Computed values

* anatase (TiO2), vanadium-on-Ti substitution, overall spin moment 0 μB when the defect charge is +1, 1 μB when it is 0: r2SCAN meta-GGA (remark: the carrier changes its orbital on the way; from an extrapolated curve; such barriers missed their lab check, and real ones can be far lower) classical capture barrier from the configuration-coordinate curves (electron capture at charge +1) 0.01 eV
* low-density a-InGaZnO4 (ρ = 5.53 g/cm³), Ga atom (bonded to 4 O; 3.80 Å from the defect) at interstitial H (charge +1; as a hydroxyl; nearest metals In at 2.5 Å, In at 2.6 Å, Ga at 2.9 Å, In at 3.2 Å and In at 3.5 Å): r2SCAN meta-GGA (remark: such values missed their lab check; a learned potential made the glass; the sign means little, as η is near 1) quadrupole coupling C_Q of ⁷¹Ga 9.0 MHz, field-gradient asymmetry η 1
* Ge(100)-(2×1), with one OH and one H on each dimer, and every OH on the same side of the row, N atom (in C8H24N4Ta; bonded to 2 C and Ta; one of 4 alike) of the adsorbed product of the step O-H* + Ta(NMe2)5 → O-Ta(NMe2)4* + HNMe2, coverage 0.78 per nm²: r²SCAN on r²SCAN+rVV10 geometries (remark: the product may have lower forms) Bader charge of N (ground state) -1.26 e, Bader charge of N (with the core hole, counting its charge) -1.19 e, adsorbate's gain of Bader electrons with the core hole (which overstates the charge transfer) 0.13, range of the initial-state N 1s shifts over the like atoms (highest less lowest) 0.38 eV
* Al4Sb3As [P-43m], Ir-on-Al substitution, chemically ordered alloy: r²SCAN+rVV10 Bader charge of the Ir atom (defect charge +2) -0.52 e, Bader charge of the Ir atom (defect charge +1) -0.52 e
* amorphous InZnO_x (In/Zn = 1/3), O atom (of those within 4 Å) whose 1s level changes most at an O vacancy (charge 0): LAK with a full core hole on r²SCAN geometries (remark: such values missed their lab check; a learned potential made the glass; most sites may ionize in a larger cell; some sites aren't minima in HSE06; some sites include a lasting rearrangement of the glass) onset of the O K-edge absorption (where the cross-section reaches 0.25 Mb, with 1 eV broadening, calibrated to ZnO's measured peak, mean over 27 sites) 531.54 eV, onset of the O K-edge absorption (where the cross-section reaches 0.25 Mb, with 1 eV broadening, calibrated to ZnO's measured peak, lowest of 27 sites) 530.52 eV, onset of the O K-edge absorption (where the cross-section reaches 0.25 Mb, with 1 eV broadening, calibrated to ZnO's measured peak, highest of 27 sites) 532.33 eV, scatter (1σ) of the onset of the O K-edge absorption (over 27 sites) 0.37 eV, onset of the O K-edge absorption (where the cross-section reaches 0.25 Mb, with 1 eV broadening, calibrated to ZnO's measured peak, mean over the 3 sites where it's bonded to 2 In and 2 Zn) 531.63 eV, onset of the O K-edge absorption (where the cross-section reaches 0.25 Mb, with 1 eV broadening, calibrated to ZnO's measured peak, mean over the 4 sites where it's bonded to 3 In and 1 Zn) 531.24 eV
* MgO [Fm-3m], Na on Mg's site, charge 0, spin 1/2, about Cs symmetry, nucleus: O with 6 Mg at 2.09 to 2.14 Å, 2.88 Å from the atom with the most spin: DD-PBE0 on HSE06 geometries (remark: HSE06, which gave the structure, may spread the hole too far; its structure isn't quite that of the measured centre) isotropic ¹⁷O hyperfine coupling a -4.61 MHz, axial ¹⁷O hyperfine coupling b (A∥ = a + 2b) -9.26 MHz, quadrupole coupling eQVzz/h of ¹⁷O -1.24 MHz, net spin on the atom (in its Voronoi cell) 0.052 electrons
* fcc Cu bicrystal with substitutional Te at its Σ5 (210)[001] symmetric tilt boundary, 30-site bicrystal (narrowest width 3.6 Å, GBs 12 Å apart) with one Te per 0.14 nm² of GB, stretched normal to the GB plane at 0 K with the lateral cell vectors frozen, strain defined with respect to the clean GB cell's length: r2SCAN meta-GGA (remark: not fully relaxed) radius of the largest void, to the nearest nucleus (at 27% strain) 3.0 Å, largest lateral slip between neighbouring atoms (at 27% strain) 4.3 Å
* reaction SiH4* → SiH3* + H* on Si-terminated tetragonal WSi2(112) precovered with 4.8 CH3 per nm², lateral cell area: 1.24 nm²: harmonic transition-state theory on RPBE//rev-vdW-DF2 (remark: the saddle is mainly another motion than the bond's breaking; the reactant is unbound in this method, so this means little) log10 of the forward rate constant in s⁻¹ (200 °C) -3.7, log10 of the forward rate constant in s⁻¹ (300 °C) -1.3, log10 of the forward rate constant in s⁻¹ (400 °C) 0.5
* hydroxylated monoclinic HfO2(-111) (2.3 terminal and 2.3 bridging OH per nm²) with OH replaced by Cl at 3.1 per nm², recoil ejection of Hf from the surface, Hf launched straight out along the surface normal, 5×Hf-O + 2×Hf-Cl bonds, 1.83 Å under the highest atom, A = 1.31 nm², T = 0 K: RPBE on r²SCAN geometries (remark: not checked against measurements) frozen-atom removal energy (to take neutral Hf far away with every atom frozen) 22.02 eV
* loss of one H atom from adsorbed CH3OH to the Mo(110) surface, leaving CH3O* and H*, at a C6H6 precoverage of 1.7 per nm², lateral cell area: 1.75 nm²: r²SCAN+rVV10//rev-vdW-DF2 (remark: the same calculation in rev-vdW-DF2 missed its lab check on clean surfaces' barriers) activation barrier from the adsorbed reactant 0.30 eV, reverse activation barrier from the separately adsorbed products 1.97 eV
* the first transition state in the aqueous cleavage of the Si-O bond of Si(OSiH3)(OH)2-OSiH3 (a cluster model of SiO2) by water, 6 further explicit waters, in pure water, associative path; at this point: Si-O forms and H transfer: B3LYP-D4/C-PCM Si-O distance (bond to the leaving group) 1.741 Å, magnitude of the imaginary frequency 520 cm-1, Si-O distance (forming bond) 1.871 Å, angle between the forming bond and the bond to the leaving group 177 degrees
* an adatom of N on free-standing monolayer 1T-ZrSe2: r²SCAN+rVV10 (remark: the same atoms are lower as another defect; not checked against measurements) formation energy when neutral (from N2 gas) 2.99 eV
* zinc-blende GaP [F-43m], N on P's site next to S on P's site, charge +1, atom: N with 4 Ga at 2.02 to 2.08 Å, part of the defect: HSE06 ΔSCF on r²SCAN geometries (remark: such values missed their lab check; one k-point can split like atoms by about 0.3 eV) core-level N 1s binding-energy shift (relative to N on P's site at charge 0) 0.35 eV
* Pt [Fm-3m], Si on Pt's site at the coherent twin boundary on (111): RPBE on r²SCAN geometries (remark: not checked against measurements; a lower structure may be missing) segregation energy (on the site nearest the fault plane, negative if bound) -0.034 eV
* clean, distorted cubic TaN(100) surface, Cl atom (bonded to W) of intact adsorbed WCl5, coverage = 0.65/nm2: r²SCAN on r²SCAN+rVV10 geometries (remark: the thin slab distorts; the surface is metastable, as it has a lower form) Bader charge of Cl (ground state) -0.61 e, Bader charge of Cl (with the core hole, counting its charge) 0.02 e, adsorbate's gain of Bader electrons with the core hole (which overstates the charge transfer) 0.76
* a-SiOₓ, x = 1.75, with a single Rh interstitial, defect charge +1, energetically preferred site of each cell, arithmetic mean over cells: r2SCAN meta-GGA (remark: this method missed its lab check; the glass is a bond-switching model) distance from Rh to its nearest atom 2.16 Å
* cluster of 2 Zn atoms on Rh(111), lowest-energy geometry found, no chemical reaction with the support: r²SCAN+rVV10 (remark: this method missed its lab check; the slab's magnetism may be an artefact) binding energy per atom against isolated adatoms (positive if bound) 0.05 eV, energy to detach one atom as an isolated adatom 0.09 eV, energy per atom relative to the bulk metal -0.46 eV, binding energy per atom against free atoms (positive if bound) 2.15 eV
* oxygen-doped 2H-MoSe2 (P63/mmc) at a doping level of 3.2×10²⁰ atoms/cm³ (1% Se-site substitution), layered bulk crystal, periodic neutral dopants, pristine r2SCAN+rVV10 cell, no SOC: TASK on r²SCAN+rVV10 geometries (remark: not checked against measurements) dopant scattering potential for electrons (rms matrix element times cell volume, between states 0.76 Å⁻¹ apart and 0.00 eV from the band edge) 19 eV Å³
* amorphous mixed oxide of indium, gallium and zinc in the atomic proportions 2:1:3, O atom (bonded to 2 In, 1 Ga and 1 Zn at 1.84 to 2.29 Å), no defects, quench #5: HSE06 on r²SCAN geometries (remark: such values missed their lab check; a learned potential made the glass) quadrupole coupling C_Q of ¹⁷O -2.37 MHz
* Ta2Si [I4/mcm], freestanding (110) thin film (t = 0.29 nm), slab of 3 atomic layers cleaved to leave Ta 0.75 Å above the underlying Si plane on each face: r2SCAN meta-GGA (remark: not checked against measurements; the relaxation wasn't fully converged; magnetic here, unlike the bulk, perhaps spuriously) excess energy over the bulk crystal (0 K, surplus atoms referred to diamond Si) 1.699 eV/atom, excess energy per nominal surface area (0 K, surplus atoms referred to diamond Si) 2.47 J/m²
* Re [P63/mmc], cleavage fracture on (11-20) planes, fracture between adjacent planes of atoms initially 1.38 Å apart: r2SCAN meta-GGA (remark: in r2SCAN the structure is unstable, or nearly so, even before it's strained) traction (at a rigid opening of 1.4 Å) 28.0 GPa, traction (at a rigid opening of 1.9 Å) 18.9 GPa, traction (at a rigid opening of 2.6 Å) 9.27 GPa, traction (at a rigid opening of 3.6 Å) 2.78 GPa
* hydrolysis of the Ge-Ge bond in Ge(GeH3)(OH)2-GeH3 (a cluster model of germanium) in aqueous solution, no additional explicit H2O molecules, 1 mol/L etchant, direct route without an adduct: ωB97M-V/SMD//B3LYP-D4 (remark: this method missed its lab check; ωB97M-V's barriers for Ge and SiGe are far above those from measured etch rates) gas-phase electronic part of the Gibbs energy barrier at 25 °C 150.3 kJ/mol, continuum solvation part of the Gibbs energy barrier at 25 °C -16.0 kJ/mol, zero-point part of the Gibbs energy barrier at 25 °C 4.2 kJ/mol, thermal enthalpy part of the Gibbs energy barrier at 25 °C -2.1 kJ/mol, entropic (-TΔS) part of the Gibbs energy barrier at 25 °C 26.8 kJ/mol
* otherwise passivated Si(001)-(2×1):H surface, reaction C3H7* → H* + C3H6(g) (β-hydride elimination; the group's β H atom goes to the Si atom that bore the alkyl) at the two atoms of one dimer (Si-C3H7 and Si-H), lateral cell size 2.36 nm²: HSE06-D3(BJ)//r²SCAN+rVV10 (remark: not checked against measurements) reaction energy (to the separated products) 1.69 eV, reaction energy (to the adsorbed products, before desorption) 1.45 eV, desorption energy of the gaseous product 0.23 eV
* Al2SbAs [P-4m2], Zn-on-Al substitution, ordered structure, atoms exchanged with the bulk elements: HSE06 hybrid DFT (remark: not checked against measurements) formation energy with Fermi level in mid gap 0.63 eV, most stable charge with Fermi level in mid gap -1 e, formation energy with Fermi level at valence band top (charge -1) 1.30 eV